DFT-LDA gives 312 MAX phase Ti₃GeC₂ a formation enthalpy of -0.95 eV/atom.
optB88-vdW predicts that chalcopyrite copper gallium diselenide has a lattice constant a of 5.677 Å and a lattice parameter c of 11.255 Å. When it is measured, a = 5.618, c = 11.01 Å (chalcopyrite, 298 K).